DFT results

With B3PW91, we obtain for ScInN2 (space group Pmn21) (+0.8% uniaxial strain along [001]) a calculated band gap of 2.84 eV.

With hybrid DFT (HSE06), we obtain for Mo2S2SeTe (space group P3m1) (+1.2% biaxial strain parallel to (0001)) a calculated band gap of 0.33 eV.

Calculations on CdHgMg2Se4 (space group Pmm2) (+1.5% shear strain between [010] and [100]) with HSE06@PBE yield a calculated band gap of 1.74 eV.

As measured, unstrained MoTe2 (P63/mmc) has a band gap of 1.0 eV (indirect, bulk). With r2SCAN+rVV10, we obtain for 2H-MoTe2 (+1% [11-20] uniaxial strain) a calculated band gap of 0.84 eV.